Calculated properties

Compound & Space group & Case & Method & Remark & Result \\
\hline
freestanding polar orthorhombic (Pmn2_1) HfO2 (101) slab with 6 cation layers & - & indices based on a 3.4 × 5.1 × 3.8 Å cell, 1 H2O uptake on each face per 26 Å² cell, faces named relative to the as-cut polar direction & r2SCAN on r2SCAN+rVV10 geometries & the same calculation in r2SCAN+rVV10 missed its lab check; the film left that phase as it relaxed, and what it became depends on the search; rough, as the bare film leaves this phase & [E(slab + n H2O) − E(bare slab) − n E(H2O)]/n -1.652 eV \\
Al(N(CH3)2)Cl2 adsorbed on Al/Cu-terminated θ-CuAl2(101) & - & - & detailed balance with unit sticking on RPBE//rev-vdW-DF2 & the same calculation in rev-vdW-DF2 missed its lab check on binding energies & log10(kd/s⁻¹) for desorption at 200 °C 8.4; log10(kd/s⁻¹) for desorption at 300 °C 10.0; log10(kd/s⁻¹) for desorption at 400 °C 11.1 \\
gas-phase ligand exchange Ir(cod)Cp + AlH3 → IrH(cod) + AlH2Cp & - & cod: 1,5-cyclooctadiene & ωB97M-V//ωB97X-D3(BJ) & - & κ_Eckart (highest TS, 100 °C) 1; κ_Eckart (highest TS, 200 °C) 1; κ_Eckart (highest TS, 300 °C) 1; κ_Eckart (highest TS, 400 °C) 1 \\
amorphous oxide with a metal composition of In:Ga:Zn = 2:1:3 & - & In atom (bonded to 6 O; 3.57 Å from the defect) at interstitial H (charge -1; as a hydroxyl; nearest metals Zn at 2.5 Å, Zn at 2.6 Å, In at 2.8 Å, Ga at 3.0 Å and In at 3.2 Å) & r²SCAN & such values missed their lab check, which had only other elements; a learned potential made the glass; it may ionize in a larger cell; metals trap two of the electrons, and in HSE06 such forms are almost never as stable as charge +1; includes a lasting rearrangement of the glass & C_Q (e²qQ/h) of ¹¹⁵In -204 MHz; quadrupolar asymmetry parameter ηQ 0.71 \\
OH-terminated amorphous InGaZnO4 (6.9 OH nm⁻²) & - & N atom (in C4H13N2OTi; bonded to 2 C and Ti) of the adsorbed product of the step O-Ti(NMe2)3* + H2O → O-Ti(NMe2)2(OH)* + HNMe2 (earlier: Ti(NMe2)4 binds at O-H and loses NMe2 as HNMe2), surface concentration Γ = 0.86 nm⁻² & r2SCAN+rVV10 & one small patch, and a learned potential made the glass; the surface is metastable, as it has a lower form; the product may have lower forms & N–C bond length 1.45 Å; N–Ti bond length 1.88 Å; perpendicular height above the outermost heavy atom of the adsorbate-free substrate 2.4 Å \\
a shorted capacitor of wurtzite Al0.67Sc0.33N (0001) between Mo(110) electrodes & - & 8 cation planes thick, ordered alloy with zigzag chains of the rarer cation, bcc Mo strained to fit the film, single domain, with 1/3 F added for each outermost cation at its top interface & RPBE on r2SCAN+rVV10 geometries & not checked against measurements; an interface reacted; such voltages were far off in lab checks, mostly with the wrong sign & built-in potential difference at zero D field (electron SBH, top minus bottom) 0.03 V \\
adsorbate-free anatase TiO2(101) & - & ordered monolayer of the carboxylic acid C12H24O3 (R-COOH → RCOO* + H*, R = 11-hydroxyundecyl, H* on a surface anion) & BEEF-vdW on rev-vdW-DF2 geometries & not checked against measurements; a small difference, which magnifies errors & differential reaction energy per molecule from 2.58 to 3.45 molecules/nm² (negative = favorable) -1.9 eV; differential reaction energy per molecule from 3.45 to 5.17 molecules/nm² (negative = favorable) -1.0 eV \\
bare TiN(100) & - & ordered monolayer of the carboxylic acid C7H5F9O2 (R-COOH → RCOO* + ½ H2, R = 1H,1H,2H,2H-perfluorohexyl), 3.2 molecules per nm², 2 per cell & optB88-vdW on rev-vdW-DF2 geometries & this kind of calculation missed its lab check; such changes were mostly too negative; noisy by about 0.05 eV & change in work function after coating (Δφ) 1.19 eV \\
Mn-doped β-Ga2O3 (C2/m, 4.17% of Ga sites substituted, 1.6×10²¹ cm⁻³) & - & periodic supercell, dopant charge state q = 0, site next to 6 O, undoped r2SCAN cell parameters, site point group m, SOC not included & TASK on r2SCAN geometries & not checked against measurements; another form is close in energy, and other methods may prefer it & theoretical centroid of the lowest majority-spin in-gap impurity band above the VBM 0.05 eV; theoretical E_min(IB, majority spin) − E_VBM for the lowest in-gap impurity band 0.00 eV; theoretical maximum energy of the lowest majority-spin defect band in the gap above the valence band edge 0.080 eV; occupancy f of the lowest majority-spin impurity band (IB) in the gap 100 %; Mn character of the lowest majority spin in-gap impurity band 25 %; percentage of the lowest majority-spin in-gap impurity band on the neighbors of Mn 34 % \\
Si(100)-(2×1):H with one H per dimer atom & - & etch step (*Si)2(*SiH)Si(OH) + H2O2(g) → (*Si)(*SiH)Si(OH)2 + *Si(OH) (H2O2 breaking the Si-Si back bond), simulation box with 1.18 nm² in-plane area & RPBE//r2SCAN+rVV10 & not checked against measurements & E_ads of the reactant (negative if bound) -0.03 eV; reaction energy from separated reactants to product -3.28 eV \\
rock-salt MgO & - & Pd_Mg center, charge -1, spin 1/2, about D4h symmetry, nucleus: Mg with 6 O at 2.09 to 2.13 Å, 2.95 Å from the atom with the most spin, mean of 4 alike & HSE06 & the isotropic part lacks core polarization & A_iso(²⁵Mg) 0.52 MHz; anisotropic ²⁵Mg hyperfine coupling constant b (A∥ = a + 2b) -0.14 MHz \\
splitting of surface-bound SiH2I2 into surface-bound SiH2I and I on the Ni/Si-terminated (111) face of NiSi already carrying 7.8 adsorbed nickel atoms per square nanometer & - & slab area 1.16 × 10⁻¹⁴ cm² per cell & harmonic transition-state theory on optB88-vdW//rev-vdW-DF2 & the same calculation in rev-vdW-DF2 missed its lab check on clean surfaces' barriers; the path may rise further; only an estimate, as no saddle converged; further bonds break past the saddle & log10 of the probability of reaction per surface impingement from the gas at 300 °C 0.0 \\
IrSi & Pnma & Ag impurity, rich limits from the elemental reference phases or the onset of spontaneous vacancy formation, neglecting secondary compound phases & PBEsol on r2SCAN geometries & the same calculation in r2SCAN missed its lab check; this route is in doubt & activation energy for Ir-vacancy-mediated diffusion at equilibrium under Ir-rich conditions, referenced to the most stable site 4.89 eV; activation energy for Ir-vacancy-mediated diffusion at equilibrium under Si-rich conditions, referenced to the most stable site 3.44 eV \\
amorphous Ta2O5 & - & one Ne atom, at one cell's bottleneck, in a ring of 5 Ta and 5 O atoms, centred 1.49 Å from the nearest atom of the undisturbed glass, closest contact Ne to O 2.24 Å & rev-vdW-DF2 on r2SCAN+rVV10 geometries & not checked against measurements; a learned potential made the glass; bonds of the glass change; the barrier is only a lower bound for its path; the top is approximate, as no saddle converged & permeation barrier (highest point on the lowest-barrier path through the glass, relative to the free gas) 1.79 eV; migration energy Em (deepest site to the peak of the lowest-barrier path across the glass) 1.93 eV \\
m-ZrO2 & - & Ta_Zr-La_Zr associate, charge -1, spin 1/2, about C1 symmetry, nucleus: Zr with 7 O at 2.05 to 2.27 Å, 3.41 Å from the atom with the most spin & PBEsol on HSE06 geometries & hardly checked against measurements for such a metal; the isotropic part lacks core polarization & ⁹¹Zr anisotropic hyperfine coupling constant b (A∥ = a + 2b) 0.74 MHz \\
intermediate in the aqueous cleavage of the Si-O bond of Si(OH)-O at a corner of the cube Si8O12, whose other corners bear H (a cluster model of SiO2) by HF2⁻ & - & 3 further explicit waters, etchant at 1 mol/L, associative path; at this point: adduct & ωB97M-V/SMD//B3LYP-D4 & - & Wiberg index of the Si–F bond just formed 0.46 \\
hydroxyl-terminated alpha-Al2O3(1-102) with 4.1 terminal and 4.1 bridging OH groups per square nanometer & - & surface Al atom (bonded to 5 O, and to Cl of the adsorbate; 1.6 Å below the adsorbate-free surface's top heavy atom) beside reacted SiCl4 (split into Cl3Si (on O) and Cl (on Al)), surface concentration Γ = 0.82 nm⁻² & r2SCAN ΔSCF on r2SCAN+rVV10 geometries & its lab check passed, but had no case like this; its calibration, in a metal, may not carry over; other products may be lower & Al 2p3/2 core ionization energy (relative to the vacuum level of the surface with no adsorbate, calibrated using one experimental peak) 79.27 eV \\
α-AlF3 & R-3c & Sr on Al's site & DD-RSH-CAM & this charge state isn't settled & shortest Sr–F separation, defect charge +3 2.19 Å; off-center displacement of Sr (charge state +3) 1.18 Å; shortest Sr–F separation, defect charge +2 2.20 Å; off-center displacement of Sr (charge state +2) 0.90 Å; shortest Sr–F separation, defect charge +1 2.22 Å; off-center displacement of Sr (charge state +1) 0.90 Å \\
short-circuited TiN(111)/Hf0.5Zr0.5O2(001)/TiN(111) capacitor with a polar Pca2_1 film and Ti-terminated electrodes & - & 8 cation planes thick, ordered alloy, rock-salt TiN strained to fit the film, abrupt single-domain model, polarization counted from cubic fluorite, with 1/2 O removed and 1/2 N added for each outermost cation at its top interface, polarized away from the top interface & TASK on r2SCAN+rVV10 geometries & not checked against measurements; the film became distorted at an interface & out-of-plane internal field E_int in the film (positive if parallel to the polarization) -4.7 MV/cm \\
amorphous In-Ga-Zn oxide (In:Ga:Zn = 10:1:1) & - & O atom (bonded to 2 In and 1 Ga; 2.75 Å from the defect) at an O vacancy (charge 0; the missing O was bonded to 2 In, 1 Ga and 1 Zn; nearest metals In at 1.4 Å, Ga at 1.7 Å, In at 2.5 Å, Zn at 2.6 Å and In at 3.5 Å) & r²SCAN & not checked against measurements; a learned potential made the glass; with the core hole its sign may differ & initial-state ΔBE(O 1s) vs. the O mean in the defect-free film -0.35 eV; initial-state chemical shift of the O 1s XPS binding energy from the same atom's defect-free value 0.01 eV \\
the reactant complex of the gas-phase reaction Ru(cymene) + C6H5OH → RuH(OC6H5)(cymene) & - & triplet; second reactant: a molecular model of a phenolic hydroxyl; surface modeled: an oxidised carbon mask, or a resist; cymene: p-cymene & ωB97X-D3(BJ) (ωB97X-V for some structures) & - & entropy relative to the separated reactants at 298 K and 1 bar -189.0 J/(mol K) \\
perovskite GdScO3 & - & (110) film at +2% biaxial strain, space group Pnma, pseudocubic axes a ≤ b & LDA & the same calculation in PBEsol on the r2SCAN+rVV10 structure missed its lab check & optical dielectric constant ε_opt (E ∥ a) 4.93; electronic dielectric constant ε∞ along b 4.93; ε∞ along c 4.68 \\
amorphous indium-zinc oxide (2:1 In:Zn) & - & In atom (bonded to 5 O; 3.28 Å from the defect) at interstitial H (charge -1; as H on metal; nearest metals Zn at 1.9 Å, In at 2.0 Å, Zn at 2.1 Å, Zn at 2.8 Å and In at 3.3 Å) & r²SCAN & not checked against measurements; a learned potential made the glass; usually not the lowest form at this charge; without the cell's charged background, about 0.2 eV higher per unit of positive charge; with the core hole its sign may differ & initial-state ΔBE(In 1s) vs. the In mean in the defect-free film -0.32 eV; initial-state chemical shift of the In 1s XPS binding energy from the same atom's defect-free value 0.02 eV \\
bare W(110) & - & O atom (in ClOW; bonded to W, and to W of the surface) of reacted WOCl4 (split into ClOW (on W) and 3 × Cl (on W)), coverage 0.88 per nm² & r2SCAN ΔSCF on r2SCAN+rVV10 geometries & its lab check passed, but had no case like this; other products may be lower & BE(O 1s) relative to the Fermi edge with single-line experimental calibration 530.02 eV \\
h-BN & P6_3/mmc & Al_B-Al_B associate, at the measured lattice, charge +1, spin 1/2, about C2 symmetry, nucleus: N with 3 B at 1.43 to 1.47 Å, 2.42 Å from the atom with the most spin, mean of 2 alike & r2SCAN on HSE06 geometries & in a test radical the isotropic part was over 25% off the all-electron value & isotropic ¹⁴N hfcc 4.25 MHz; dipolar hyperfine coupling T of ¹⁴N (A∥ = A_iso + 2T) 1.92 MHz \\
extra Mo in BPSG doped at 3 B and 2 P per 14 Si & - & defect charge +1, EF at mid-gap, mean over cells (lowest-energy site in each) & DD-PBE0 on r2SCAN geometries & not checked against measurements; the glass is a bond-switching model; this method may prefer other sites & solution energy relative to an isolated Mo atom -2.06 eV \\
the reaction Mo((CH3)3CN)2Cl2* → Mo((CH3)3CN)Cl2* + (CH3)3CN* on Mo(110) precovered with 11.4 Si per nm² & - & 1.75 nm² cell & r2SCAN+rVV10//rev-vdW-DF2 & the same calculation in rev-vdW-DF2 missed its lab check on clean surfaces' barriers; the surface itself rearranges; an adsorbed state may be short-lived; the barrier may be too high, as the path starts above the reactants' lowest state & Ea from the adsorbed reactant 0.92 eV \\
Al(N(CH3)2)F2 adsorbed on Al/Ru-terminated RuAl(110) & - & - & rev-vdW-DF2 & this method missed its lab check & adsorption energy E_ads (negative = bound) -2.32 eV; formation energy E_f with respect to solid aluminum and gaseous CH4, NH3, HF and H2 -3.31 eV \\
HfZrO4 & Pc & Sr_Hf-Sr_Hf associate, polar orthorhombic phase, Hf and Zr in alternate (001) planes, charge -1, spin 1/2, about C1 symmetry, nucleus: Zr with 7 O at 2.02 to 2.29 Å, 3.99 Å from the atom with the most spin & PBEsol on HSE06 geometries & this charge is never the stable one; the isotropic part is numerically unsure by about 3 MHz; the isotropic part lacks core polarization & ⁹¹Zr Fermi contact term A_iso -13.9 MHz \\
amorphous In-Ga-Zn oxide (In:Ga:Zn = 4:2:3) & - & In atom (bonded to 5 O; 2.95 Å from the defect) at an O vacancy holding one H (charge -1; as H on metal; the missing O was bonded to 1 In, 1 Ga and 2 Zn; nearest metals Ga at 1.7 Å, Zn at 1.9 Å, Zn at 1.9 Å, In at 2.6 Å and Ga at 3.2 Å) & r²SCAN & such values missed their lab check, which had only other elements; a learned potential made the glass; metals trap two of the electrons, and in HSE06 such forms are almost never as stable as charge +1 & C_Q (e²qQ/h) of ¹¹⁵In 205 MHz; quadrupolar asymmetry parameter ηQ 0.20 \\
amorphous indium-gallium oxide (2:1 In:Ga) & - & O atom (bonded to 2 In and 1 Ga; 3.90 Å from the defect) at an O vacancy holding one H (charge +1; as H on metal; the missing O was bonded to 2 In and 1 Ga; nearest metals In at 1.9 Å, Ga at 2.0 Å, In at 2.5 Å, In at 3.4 Å and In at 3.4 Å) & r²SCAN & not checked against measurements; a learned potential made the glass; without the cell's charged background, about 0.2 eV higher per unit of positive charge; with the core hole its sign may differ & initial-state ΔBE(O 1s) vs. the O mean in the defect-free film -0.01 eV; initial-state chemical shift of the O 1s XPS binding energy from the same atom's defect-free value 0.08 eV \\
sinoite (Si2N2O) & - & P_Si-P_Si associate, charge +1, spin 1/2, about C1 symmetry, nucleus: Si with 1 O at 1.61 Å and 3 N at 1.71 to 1.75 Å, 3.01 Å from the atom with the most spin & r2SCAN on HSE06 geometries & this charge is never the stable one & spin density integrated over the atom's Voronoi cell 0.009 electrons \\